crystal  symmetry  system  theory  calculated band gap [eV]  measured
La6RhCo2  P-31m  -  rMS-RPBEl  0.00  -
SnBaO3 (001)  C2/c  11.0-Å-thick slab  HSE06  3.38  bulk SnBaO3 (perovskite, Pm-3m): band gap 3.1 eV
LiCaCoH6  -  (110) film, about 9 Å thick, with Cl for the outermost H  vdW-DF2  0.00  -
SnLa2O5 (100)  Pbam  9.8-Å-thick slab  PBEsol  2.13  -
Sn2Ag2Ba3  C2/m  -  HSE12  0.00  -
AgAu5  -  (10-10)-cut slab, thickness ≈ 9 Å, indexed as {11-20} in the underlying hexagonal cell, Cu substituted for the outermost Au  r2SCAN  0.00  -
Bi2S2Se (010)  Immm  8.3-Å-thick slab  HSE06  1.29  -
Al5Rh4Ru (110)  P4/mmm  8.4-Å-thick slab  optB88-vdW  0.00  -
Al2CuPtRu2  Cmmm  -  HSE06  0.00  -
Mo2V  -  (010)-cut slab, ~11 Å thick ({110} of the parent cubic lattice)  HSE06  0.00  -
BiMoF6  R-3  -  PBEsol+DMFT  2.70  -
Al4CdSb4S  R3m  -  HSE06  1.34  -